Calculated properties

vdW-DF2 predicts that BiSb3Te6 (space group Cm, no. 8) has a mixing energy relative to Sb2Te3 and Bi2Te3 in the P-3m1 structure of 0.2 meV/atom.
HISS predicts that Bi3SbTe6 (space group Cm) (remark: doubtful: it includes the strain energy of another functional's geometry) has a mixing energy relative to Sb2Te3 and Bi2Te3 in the P-3m1 structure of 0.552 meV/atom.